First-principles data

Compound & Theory & Zero-field splitting D [MHz] & Contact coupling a of ¹³C at C1 [MHz] & Dipolar coupling b of ¹³C at C1 [MHz] \\
\hline
VV (q = 0) in zinc-blende SiC with Ge and Sn on the cap and back sites, respectively, and strain components (+1.2%, −1%, +0.5%) & VASP (PBE) & 1535 & 70.8 & 19.2 \\